First-principles data

Zr-Ti-Ag compound Zr2TiAg (P4/mmm, no. 123)
functional: r²SCAN
G: 47.2 GPa
tensile modulus: 124 GPa
Poisson ratio: 0.31
ρ: 6.99 g/cm3
bulk modulus (K): 107 GPa
elastic anisotropy index Aᵁ: 0.81

C10H10Li2O8S2 (P2_1/c, no. 14)
functional: r²SCAN+rVV10
G: 8.5 GPa
tensile modulus: 22.9 GPa
Poisson ratio: 0.35
ρ: 1.73 g/cm3
bulk modulus (K): 22.8 GPa
elastic anisotropy index Aᵁ: 6.5

copper zirconium selenide (Cu2ZrSe3) (C2/m, no. 12)
functional: r²SCAN
G: 24.1 GPa
tensile modulus: 62.7 GPa
Poisson ratio: 0.30
ρ: 5.93 g/cm3
bulk modulus (K): 48.7 GPa
elastic anisotropy index Aᵁ: 0.61

PtSe2 (R-3m)
functional: r²SCAN+rVV10
G: 22.1 GPa
tensile modulus: 56.6 GPa
Poisson ratio: 0.28
ρ: 8.63 g/cm3
bulk modulus (K): 31.6 GPa
elastic anisotropy index Aᵁ: 5.7
measured: PtSe2 (P-3m1): density 9.53 g/cm³

Cs2AgSbCl6 double perovskite
functional: r²SCAN+rVV10
G: 12.5 GPa
tensile modulus: 33.1 GPa
Poisson ratio: 0.33
ρ: 3.93 g/cm3
bulk modulus (K): 32.3 GPa
elastic anisotropy index Aᵁ: 0.33

Rh-Ir-Ga compound RhIrGa2 (P4/mmm, no. 123)
functional: r²SCAN
G: 72.1 GPa
tensile modulus: 196 GPa
Poisson ratio: 0.36
ρ: 13.2 g/cm3
bulk modulus (K): 228 GPa
elastic anisotropy index Aᵁ: 0.05

Ta-Pt-Ga compound Ta6PtGa (Pm-3, no. 200)
functional: r²SCAN
G: 100 GPa
tensile modulus: 260 GPa
Poisson ratio: 0.30
ρ: 16.3 g/cm3
bulk modulus (K): 218 GPa
elastic anisotropy index Aᵁ: 0.38

Ti-Fe-Co compound Ti6FeCo (I4/mmm, no. 139)
functional: r²SCAN
G: 63.4 GPa
tensile modulus: 162 GPa
Poisson ratio: 0.28
ρ: 5.49 g/cm3
bulk modulus (K): 123 GPa
elastic anisotropy index Aᵁ: 0.36

BaY2Si2S8 (Cc, no. 9)
functional: r²SCAN
G: 14.6 GPa
tensile modulus: 39.4 GPa
Poisson ratio: 0.35
ρ: 3.36 g/cm3
bulk modulus (K): 43.6 GPa
elastic anisotropy index Aᵁ: 1.1

Ti2Ni2Ir2ZnAl (P-4m2, no. 115)
functional: r²SCAN
G: 73.0 GPa
tensile modulus: 196 GPa
Poisson ratio: 0.34
ρ: 10.7 g/cm3
bulk modulus (K): 210 GPa
elastic anisotropy index Aᵁ: 2.5

magnesium zinc manganese oxide (MgZnMnO4) (Imma, no. 74)
functional: r²SCAN+U
G: 80.4 GPa
tensile modulus: 208 GPa
Poisson ratio: 0.29
ρ: 4.85 g/cm3
bulk modulus (K): 168 GPa
elastic anisotropy index Aᵁ: 0.57

neptunium iron silicide (NpFe2Si2) (I4/mmm, no. 139)
functional: r²SCAN
G: 65.3 GPa
tensile modulus: 163 GPa
Poisson ratio: 0.25
ρ: 8.56 g/cm3
bulk modulus (K): 107 GPa
elastic anisotropy index Aᵁ: 0.29

barium zinc gallium germanide (BaZnGa2Ge) (Imm2, no. 44)
functional: r²SCAN
G: 36.6 GPa
tensile modulus: 90.2 GPa
Poisson ratio: 0.23
ρ: 6.25 g/cm3
bulk modulus (K): 55.9 GPa
elastic anisotropy index Aᵁ: 0.15

tantalum tungsten selenide (TaWSe4) (P-6m2, no. 187)
functional: r²SCAN+rVV10
G: 28.6 GPa
tensile modulus: 71.7 GPa
Poisson ratio: 0.26
ρ: 8.76 g/cm3
bulk modulus (K): 35.2 GPa
elastic anisotropy index Aᵁ: 6.5
measured: W0.50Ta0.50Se2 (alloy, CdCl2 type, R-3m): density 8.999 g/cm³ (powder, X-ray density)

CsNi(CN)2Br (I4/mmm)
functional: r²SCAN
G: 15.0 GPa
tensile modulus: 39.2 GPa
Poisson ratio: 0.31
ρ: 3.67 g/cm3
bulk modulus (K): 24.5 GPa
elastic anisotropy index Aᵁ: 6.4

calcium iron ruthenium silicide (CaFeRuSi2) (I-4m2, no. 119)
functional: r²SCAN
G: 68.4 GPa
tensile modulus: 173 GPa
Poisson ratio: 0.26
ρ: 5.17 g/cm3
bulk modulus (K): 121 GPa
elastic anisotropy index Aᵁ: 0.23